crystal, system, functional, remark, desorption energy of the gas-phase product [eV]
α-quartz SiO2(10-10) with 7.6 vicinal silanols per nm², "etch step (*O)3Si(OH) + H2O(g) + H2O(g) → (*O)2Si(OH)2 + *OH + H2O(g) (H2O breaking the Si-O back bond, with a second H2O as the proton's relay), 1.31 nm² cell", HSE06-D3(BJ)//r2SCAN+rVV10, not checked against measurements; a better way to the gas may need less, 0.72